At the HSE06 + spin-orbit coupling level, SrLa4ON4 (space group I4/m, No. 87) shows a Seebeck tensor component Saa at 600 K without doping of -1056 μV/K, a Seebeck tensor component Saa at 900 K without doping of -760 μV/K, an intrinsic Scc(600 K) of 111 μV/K and an intrinsic Scc(900 K) of 44 μV/K. At the DFT-r2SCAN level, Rb3P6N11 (space group P4_132, No. 213) shows a polaron mass for holes of 5.5 m0. According to DFT-r2SCAN, RbGdMnTe3 (space group Cmcm, No. 63) has a Néel temperature TN of 75 K, a mean-field ordering temperature of 169 K and a bandwidth of the spin-wave dispersion of 21 meV. At the r2SCAN+rVV10 level, the tetragonal barium trisulfide (100)/hexagonal indium nitride (0001)A interface shows an interface dipole potential step ΔV of -0.62 eV. At the r2SCAN+rVV10 level, Hg2Tl6SeS2 (space group C2/m) shows a main component Vzz of the EFG tensor at Hg of 4.74 ×10²¹ V/m², an EFG asymmetry parameter η at the Hg site of 0.55, a magnitude of e²qQ/h at the Hg site of 44.3 MHz and a highest-frequency Hg NQR line of 23.3 MHz. At the DFT-r2SCAN level, Sr3AuGe3 (space group C2/m, No. 12) shows a main component Vzz of the EFG tensor at Au of 42.8 ×10²¹ V/m², an EFG asymmetry parameter η at the Au site of 0.07, a magnitude of e²qQ/h at the Au site of 566 MHz and a highest-frequency Au NQR line of 283 MHz. At the HSE06 + spin-orbit coupling level, ordered Hg0.25Cd0.75S (space group Pmn2_1, No. 31) shows a Seebeck tensor component Saa at 900 K without doping of -696 μV/K, a Sb (undoped, 900 K) of -693 μV/K and an intrinsic Scc(900 K) of -731 μV/K. According to r2SCAN with HSE06 band edges, a Si monovacancy in wadsleyite (dimagnesium silicate) (space group Imma, No. 74) (in the growth environment that most promotes this defect) has a defect formation energy ΔHD,q (q = +2, EF = EV) of 4.04 eV, a defect formation energy ΔHD,q (q = +1, EF = EV) of 4.88 eV, a defect formation energy ΔHD,q (q = 0, EF = EV) of 6.66 eV and a defect formation energy ΔHD,q (q = -1, EF = EV) of 9.94 eV. According to DFT-r2SCAN, osmium-189 Mössbauer spectra of Sc4Os7Ge6 (space group Im-3m, No. 229) has a ⟨δ⟩ relative to a ¹⁸⁹Ir Mössbauer source of -0.01 mm/s. According to r2SCAN+rVV10, gold-197 Mössbauer spectra of Na3AuTe2 (space group R-3c, No. 167) has a quadrupole splitting ΔEQ of Au of -5.37 mm/s, a main component Vzz of the EFG tensor at Au of -50.6 ×10²¹ V/m² and an EFG asymmetry parameter η at the Au site of 0.00. At the DFT-r2SCAN level, Cr6RuIr5 (space group Immm, No. 71) shows a main component Vzz of the EFG tensor at Ru of 2.81 ×10²¹ V/m², a magnitude of e²qQ/h at the Ru site of 31.3 MHz and a highest-frequency Ru NQR line of 9.37 MHz. According to HSE06 + spin-orbit coupling, Cu2HgSiSe4 (space group I-42m) has a S (undoped, τ ∝ 1/DOS, 600 K) of -739 μV/K and a S (undoped, τ ∝ 1/DOS, 900 K) of -482 μV/K.